{"formula": "MnZnS2", "sg": "Cm", "xc": "r2SCAN meta-GGA", "magnetization M [μB/atom]": 0.0}
{"formula": "Rb4MgFe3F12", "sg": "C222", "xc": "PBE+U", "magnetization M [μB/atom]": 0.6}
{"formula": "manganese disulfide (MnS2)", "sg": "Pnnm", "xc": "HSEsol", "magnetization M [μB/atom]": 0.0}
{"formula": "Na2LuCoF7", "sg": "Imma", "xc": "r2SCAN meta-GGA", "magnetization M [μB/atom]": 0.0}
{"formula": "PbCr2Nb2O9", "sg": "Cmc21", "xc": "PBE+U", "magnetization M [μB/atom]": 0.4}
{"formula": "inverse Heusler Mn2RuSi", "xc": "r2SCAN meta-GGA", "magnetization M [μB/atom]": 1.9}
{"formula": "HfCrAlC", "sg": "P63mc", "case": "in the TiCrAlC lattice", "xc": "DFT-LDA", "magnetization M [μB/atom]": 0.0}
{"formula": "ferberite (FeWO4)", "sg": "P2/c", "case": "spins ferromagnetic", "xc": "HSE06 hybrid DFT", "magnetization M [μB/atom]": 0.7}
{"formula": "α-iron(II) sulfate", "case": "ferromagnetic (010) planes stacked antiferromagnetically", "xc": "revPBE", "magnetization M [μB/atom]": 0.0}
{"formula": "lanthanum gadolinium oxide (LaGdO3)", "sg": "P3m1", "case": "+2% (0001) biaxial strain", "xc": "HSE06 hybrid DFT", "magnetization M [μB/atom]": 1.4}
{"formula": "manganese chromite (MnCr2O4)", "sg": "F-43m", "case": "-1% (001) biaxial strain", "xc": "r2SCAN meta-GGA", "magnetization M [μB/atom]": 0.9, "lab value": "unstrained MnCr2O4 (Fd-3m): saturation moment per atom = 0.176 μB"}
{"formula": "Zr2VS4Se2", "case": "sheet", "xc": "DFT (PBE)", "magnetization M [μB/atom]": 0.1}
{"formula": "Ti3VO8", "sg": "C222", "case": "uniaxially strained by -3% along [100]", "xc": "r2SCAN meta-GGA", "magnetization M [μB/atom]": 0.1}
{"formula": "MnZnSe2", "sg": "P3m1", "case": "-0.8% (11-20) biaxial strain", "xc": "BLYP", "magnetization M [μB/atom]": 1.2}
{"formula": "LaV4Ag3O12", "sg": "C2/m", "xc": "PBE+U", "magnetization M [μB/atom]": 0.0}
{"formula": "WMn22B6", "sg": "F-43m", "xc": "DFT (PBE)", "magnetization M [μB/atom]": 0.6}
{"formula": "LaMn2Ge2", "sg": "I4/mmm", "case": "ferromagnetic (100) planes stacked antiferromagnetically", "xc": "DFT (PBE)", "magnetization M [μB/atom]": 0.0, "lab value": "LaMn2Ge2 (I4/mmm): saturation moment per atom = 0.62 μB (single crystal, 0 K, magnetization)"}
{"formula": "V2CoP2", "sg": "Pnnm", "xc": "DFT (PBE)", "magnetization M [μB/atom]": 0.0}
{"formula": "MnAuNiIn", "sg": "F-43m", "xc": "DFT (PBE)", "magnetization M [μB/atom]": 1.0}
{"formula": "ScFeCl6", "case": "sheet, +1% in-plane biaxial strain", "xc": "rSCAN", "magnetization M [μB/atom]": 0.6}
{"formula": "Pb2FeNbO6", "sg": "P4/mmm", "case": "(001) biaxial strain, ε∥ = +1.6%, ε⊥ = 0", "xc": "DFT (PBEsol)", "magnetization M [μB/atom]": 0.4}
{"formula": "Na4RuIrO6", "sg": "C2", "case": "uniaxially strained by +1% along [100]", "xc": "DFT (PBE)", "magnetization M [μB/atom]": 0.2}
{"formula": "Cd3Mn2Te5", "sg": "R-3m", "case": "uniaxially strained by +2.25% along [11-20]", "xc": "DFT (PBEsol)", "remark": "not the ground state", "magnetization M [μB/atom]": 0.9}
{"formula": "Ba2Mn2VF12", "sg": "P-1", "xc": "r2SCAN meta-GGA", "magnetization M [μB/atom]": 0.6}